At the DFT (r2SCAN) level, Ca₂MgO₃ (P3̄m1, #164) shows a frequency of the most intense Raman mode of 320 cm^-1, an area percentage of the strongest Raman peak of 47, an absolute Raman scattering efficiency of the strongest line of 11 ×10⁻⁹ per cm per sr, a total Raman scattering efficiency of 23 ×10⁻⁹ per cm per sr and an average ion-clamped dielectric constant of 3.45.
At the r2SCAN+rVV10 and r2SCAN level, CuCdAlTe₃ (Cm, #8) shows a frequency of the most intense Raman mode of 145 cm^-1, an area percentage of the strongest Raman peak of 33, an absolute Raman scattering efficiency of the strongest line of 2100 ×10⁻⁹ per cm per sr, a total Raman scattering efficiency of 6500 ×10⁻⁹ per cm per sr and an average ion-clamped dielectric constant of 8.42.
At the DFT (r2SCAN) level, Ca₂ZnN₂ (I4/mmm, #139) shows a frequency of the most intense Raman mode of 690 cm^-1, an area percentage of the strongest Raman peak of 73, an absolute Raman scattering efficiency of the strongest line of 1500 ×10⁻⁹ per cm per sr, a total Raman scattering efficiency of 2000 ×10⁻⁹ per cm per sr and an average ion-clamped dielectric constant of 5.73.
According to r2SCAN+rVV10 and r2SCAN, CuH₁₀C₁₀P₂O₂I (C2, #5) has a frequency of the most intense Raman mode of 52 cm^-1, an area percentage of the strongest Raman peak of 11, an absolute Raman scattering efficiency of the strongest line of 270 ×10⁻⁹ per cm per sr, a total Raman scattering efficiency of 2500 ×10⁻⁹ per cm per sr and an average ion-clamped dielectric constant of 3.52.
According to DFT (r2SCAN), YBO₂Se (Cmc2₁, #36) has a frequency of the most intense Raman mode of 188 cm^-1, an area percentage of the strongest Raman peak of 39, an absolute Raman scattering efficiency of the strongest line of 100 ×10⁻⁹ per cm per sr, a total Raman scattering efficiency of 270 ×10⁻⁹ per cm per sr and an average ion-clamped dielectric constant of 3.93.
At the DFT (r2SCAN) level, Mg2Zn3SeS4 (I-4m2) shows a frequency of the most intense Raman mode of 68 cm^-1, an area percentage of the strongest Raman peak of 35, an absolute Raman scattering efficiency of the strongest line of 27 ×10⁻⁹ per cm per sr, a total Raman scattering efficiency of 77 ×10⁻⁹ per cm per sr and an average ion-clamped dielectric constant of 4.81.
According to DFT (r2SCAN), LaSiBO₅ stillwellite (P3₁, #144) has a frequency of the most intense Raman mode of 399 cm^-1, an area percentage of the strongest Raman peak of 14, an absolute Raman scattering efficiency of the strongest line of 19 ×10⁻⁹ per cm per sr, a total Raman scattering efficiency of 140 ×10⁻⁹ per cm per sr and an average ion-clamped dielectric constant of 3.27.
According to r2SCAN+rVV10 and r2SCAN, gamma-Sr₂GeSe₄ has a frequency of the most intense Raman mode of 202 cm^-1, an area percentage of the strongest Raman peak of 44, an absolute Raman scattering efficiency of the strongest line of 2400 ×10⁻⁹ per cm per sr, a total Raman scattering efficiency of 5500 ×10⁻⁹ per cm per sr and an average ion-clamped dielectric constant of 5.53.